Task: estimate the r2SCAN ΔSCF on r2SCAN+rVV10 geometries result for an O atom (bonded to H and C) of intact adsorbed HCOOH on clean Pd(111) surface (coverage 0.95 per nm²) (remark: not checked against measurements).
Answer: core-level O 1s binding-energy shift (relative to O bonded to H and C in gaseous HCOOH, after adding the adsorbate-free surface's work function) -2.36 eV, initial-state part of the O 1s shift (relative to O bonded to H and C in gaseous HCOOH, after adding the adsorbate-free surface's work function) 0.87 eV and final-state (screening) part of the O 1s shift (relative to O bonded to H and C in gaseous HCOOH, after adding the adsorbate-free surface's work function) -3.23 eV

Q: What does r2SCAN ΔSCF on HSE06 geometries give for an O atom (bonded to 3 Si at 1.72 to 1.83 Å; 4.4 Å from the defect's centre; 3.5 Å into the amorphous SiO2 from the interface at the C face (000-1) of 4H-SiC) at an O vacancy (charge +2; 4.3 Å into the amorphous SiO2 from the interface at the C face (000-1) of 4H-SiC) in a stack of 4H-SiC substrate with its polar faces covered by nitrided SiO2 (remark: atoms' shifts narrowly missed their lab check; one small model of the interface; atoms move off their sites)?
A: The core-level O 1s binding-energy shift (relative to the same atom without the defect) is 3.37 eV.

Task: estimate the HSE06 ΔSCF result for an O atom (bonded to 1 Ga at 1.84 Å, 1 Zn at 2.16 Å and 2 In at 2.22 to 2.44 Å; 2.8 Å from the defect's centre; 3.8 Å into the amorphous InGaZnO4 from the interface) at interstitial O (charge -2; 3.6 Å into the amorphous InGaZnO4 from the interface) in a stack of bilayer of a-SiO2 on top of a-InGaZnO4 (remark: atoms' shifts narrowly missed their lab check; one small model of the interface; includes a wider rearrangement of the stack).
Answer: core-level O 1s binding-energy shift (relative to the mean line inside the amorphous InGaZnO4 without the defect) -0.49 eV

Q: What does HSE06 ΔSCF on r2SCAN geometries give for an O atom (neighbours Zn at 2.00 Å (which has 4 O), In at 2.09 Å (4 O), Zn at 2.11 Å (4 O), In at 2.30 Å (6 O); 2.69 Å from the defect) at an O vacancy (charge +2; the missing O was bonded to 2 In and 2 Zn; nearest metals Zn at 2.1 Å, In at 2.2 Å, In at 2.3 Å, Zn at 2.4 Å and Zn at 3.2 Å) in amorphous InGaZnO_x (In/Ga/Zn molar ratio 5/1/6) (remark: not checked against measurements; a learned potential made the glass; without the cell's charged background, about 0.2 eV higher per unit of positive charge)?
A: The core-level O 1s binding-energy shift (relative to its element's mean in the defect-free film) is 0.60 eV.

Q: What does PBEsol ΔSCF on HSE06 geometries give for an O atom (bonded to 1 Si at 1.60 Å and 1 Ga at 1.84 Å with an angle of 124°; 3.5 Å from the defect's centre; 0.7 Å into the amorphous SiO2 from the interface) at an N vacancy with added 2 H (charge 0; spin moment 1 μB; 0.3 Å into the amorphous SiO2 from the interface) in a stack of SiO2 on (1-100)-oriented GaN (remark: atoms' shifts narrowly missed their lab check; one small model of the interface; the mean of any spin-split line; atoms move off their sites; a lower structure may be missing)?
A: The core-level O 1s binding-energy shift (relative to the same atom without the defect) is -0.03 eV.

Task: estimate the PBEsol ΔSCF on r2SCAN geometries result for an In–Si defect pair (InHf–SiHf) in baddeleyite-type hafnium(IV) oxide (charge -1, atom: O with 1 Si at 1.63 Å, 1 Hf at 2.04 Å and 1 In at 2.23 Å, 1.6 Å from the defect) (remark: such values missed their lab check).
Answer: core-level O 1s binding-energy shift (relative to the same site in the perfect crystal) 0.54 eV and core-level O 1s binding-energy shift (relative to the mean over O's sites in the perfect crystal) 0.30 eV

Q: What does r2SCAN ΔSCF on HSE06 geometries give for an O atom (bonded to 1 H at 0.97 Å and 2 Si at 1.71 to 1.76 Å; bonded to the added H; 2.3 Å into the amorphous SiO2 from the interface) at interstitial H (charge +1; 3.3 Å into the amorphous SiO2 from the interface) in a stack of bilayer of a-Al2O3 on top of a-SiO2 (remark: atoms' shifts narrowly missed their lab check; one small model of the interface; includes this model's interface dipole)?
A: The core-level O 1s binding-energy shift (relative to the mean line inside the amorphous Al2O3 without the defect) is 4.44 eV.

Task: estimate the r2SCAN ΔSCF result for an O atom (neighbours In at 2.05 Å (which has 4 O), In at 2.15 Å (5 O), In at 2.27 Å (5 O); 2.35 Å from the defect) at an O vacancy (charge +2; the missing O was bonded to 2 In and 2 Zn; nearest metals Zn at 2.2 Å, In at 2.5 Å, Zn at 2.6 Å, In at 2.6 Å and Zn at 3.3 Å) in amorphous indium-zinc oxide (1:2 In:Zn) (remark: not checked against measurements; a learned potential made the glass; without the cell's charged background, about 0.2 eV higher per unit of positive charge).
Answer: core-level O 1s binding-energy shift (relative to its element's mean in the defect-free film) 0.00 eV